Simulation summary

* ZrGeO$_{4}$ (P4/nbm, tetragonal), (001) plane strained biaxially by +2%: r2SCAN+D3(BJ) (remark: doubtful) hole eff. mass (directional harmonic avg.) 1.083 m₀
* Cd4HgSe2Te3 (R3m), at 4 GPa: PBEsol average volume per atom 29.6 Å^3/atom
* Ta$_{3}$Mo$_{4}$ (I4/mmm, tetragonal): PET-OMat-S (machine-learned potential) average volume per atom 16.7 Å^3/atom
* Mg5Se4Te (I4/mmm): r2SCAN average volume per atom 21.7 Å^3/atom
* Ba$_{2}$LaNbO$_{6}$ (C2/m, monoclinic): HSE06 electron effective mass 0.74 m₀
* VPd$_{4}$Si$_{5}$ (P3m1, trigonal): MACE-MPA-0 (machine-learned potential) polycrystalline shear modulus in the Voigt-Reuss-Hill approximation 18.05 GPa, Hill Young's modulus E$_{H}$ 51.76 GPa, elastic stiffness coefficient c$_{11}$ 137.3 GPa, elastic stiffness coefficient c$_{12}$ 124.2 GPa, elastic stiffness coefficient c$_{13}$ 113.3 GPa, elastic stiffness coefficient c$_{33}$ 227.1 GPa
* Sn$_{6}$NO (R-3, rhombohedral), lattice fixed to that of V$_{6}$NO: PET-OMat-S (machine-learned potential) elastic stiffness coefficient c$_{44}$ 28.72 GPa, VRH Poisson's ratio 0.463, aggregate compressional wave velocity V$_{P}$ 6.338 km/s, polycrystalline shear wave velocity 1.669 km/s, θ$_{D}$^el 239.0 K
* CeYAg4In2 (P4/mmm): PBEsol average volume per atom 20.9 Å^3/atom
* ordered Hf$_{0.5}$Zr$_{0.5}$TiVRu (P-4m2, tetragonal): r2SCAN (remark: not the ground state; doubtful) lowest q = 0 optical phonon frequency ν$_{opt}$ (minus sign if imaginary) 101.2 cm⁻¹
* Ir$_{3}$Pt$_{5}$ (P4/mmm, tetragonal): r2SCAN average volume per atom 14.9 Å^3/atom
* ordered BaMg$_{2}$Zn$_{0.5}$Cd$_{0.5}$Ni (P4mm, tetragonal): PET-OMat-S (machine-learned potential) (remark: without LO-TO splitting) ω$_{max}$(Γ) 222 cm⁻¹
* UAsTe (P4/nmm), +4.5% biaxial strain in the (001) plane, other dimensions held: AM05 DOS within ~0.2 eV of E$_{F}$ 3.139 states/eV per atom, DOS spin polarization near E$_{F}$ 90.21 %, max. atomic spin moment m$_{s}$ 2.146 Bohr magnetons, strain energy 52.36 meV/atom, mean in-plane stress σ$_{∥}$ (positive = tensile) 7.106 GPa [expt.: unstrained UAsTe (UGeTe type, I4/mmm): ordered moment = 1.6 μB (for U)]